- AlGaS₃ [No. 12], (001) surface plane, 20.6 Å film: HSE06@PBE calculated electronic band gap 2.31 eV
- ZnMg₂O₃ [No. 12], (100) surface plane, 19.2 Å film: HSE06@PBE calculated electronic band gap 4.19 eV
- Zr₄S₄Te₃Se, sheet: hybrid DFT (HSE06) (remark: doubtful: the step to a band edge, which was taken from another method's bands, may not hold here) calculated electronic band gap 0.00 eV
- GaIn₄PAs₄ [No. 119], (100) surface plane, 8.4 Å film: hybrid DFT (HSE06) calculated electronic band gap 1.61 eV
- VHfZrNbO8 [I-4]: PBE0+D3(BJ)-ATM calculated electronic band gap 3.33 eV
- In₂ScN₃ [No. 36], (100) surface plane, 16.0 Å film: DFT (LDA) calculated electronic band gap 1.14 eV
- 3C-silicon carbide, (110) surface plane, 4.6 Å film, hydrogen-capped: DFT (PBEsol) calculated electronic band gap 2.65 eV [expt.: bulk SiC (3C, F-43m): band gap = 2.36 eV (300 K)]
- titanium monosilicide, (100) film, about 11 Å thick, with Zr for the outermost Ti: DFT (PBEsol) calculated electronic band gap 0.00 eV